Computed values

AlMn₃Te₆ in P1, antimony-for-tellurium substitution (Sb_Te) (next to 5 Mn), 1 in 18 by PBEsol -> DOS within ~0.4 eV of E_F 0.572 states/eV per atom, spin polarization near the Fermi level -12.45 %, total spin moment per cell 28.31 μ_B, largest local magnetic moment (spin contribution) 3.475 μ_B
MgAuZn2 in I4/mmm, Al substituting for Zn, 1 in 16 by PBEsol -> DOS within ~0.4 eV of E_F 0.255 states/eV per atom
A7 antimony, substitutional palladium (Pd_Sb), 1 in 32 by HSE06 -> DOS within ~0.4 eV of E_F 0.251 states/eV per atom
SnMo₃S₆Se₂ in P3m1 by vdW-DF2 -> DOS within ~0.4 eV of E_F 0.078 states/eV per atom
Ru₂BiLaO₆ in R3, lead-for-bismuth substitution (Pb_Bi), 1 in 4 by optB86b-vdW (remark: doubtful: the average over energy may be far from the value at the Fermi level itself, and can even change the other way) -> DOS within ~0.4 eV of E_F 0.741 states/eV per atom
Ra2ScWO6 in Fm-3m, neutral Ra vacancy, 40-atom cell by r²SCAN+SOC -> DOS within ~0.4 eV of E_F 0.225 states/eV per atom
Sc4FeGa3 in P4/mmm by MS1 -> DOS within ~0.4 eV of E_F 0.373 states/eV per atom
SnLa₈Sb₃Te₄ in R-3m by r2SCAN -> DOS within ~0.4 eV of E_F 0.407 states/eV per atom
TaHfSe₂Te₂ in C2/m by r²SCAN+D3(BJ)-ATM -> DOS within ~0.4 eV of E_F 0.440 states/eV per atom
La4Cu4AsP3 in Imm2 by r2SCAN -> DOS within ~0.4 eV of E_F 0.579 states/eV per atom, mixing enthalpy with respect to P63/mmc LaCuP and P63/mmc LaCuAs 2.386 meV per atom
InTa₄C₃ in P6₃/mmc, lead-for-indium substitution (Pb_In), 16.7% Pb by r2SCAN -> DOS within ~0.4 eV of E_F 0.291 states/eV per atom
Se (selenium) in Pm-3m, substitutional iodine (I_Se), 1 in 32 by PBEsol+D3(BJ) -> DOS within ~0.4 eV of E_F 0.536 states/eV per atom
In₄BSb₅ in Cm, cadmium-for-indium substitution (Cd_In) (site 1 of 2), 1 in 12 by PBEsol -> DOS within ~0.4 eV of E_F 0.193 states/eV per atom
BiCu₆O₈ in Fm-3m, neutral oxygen vacancy (V_O), 30-atom cell by HSE12s -> DOS within ~0.4 eV of E_F 0.396 states/eV per atom
SnAuNi₂ in I4/mmm by PBEsol -> DOS within ~0.4 eV of E_F 0.566 states/eV per atom
Hf6VAs2 in P31m, Zr substituting for Hf (12-fold site), 1 in 18 by OFR2 -> DOS within ~0.4 eV of E_F 0.767 states/eV per atom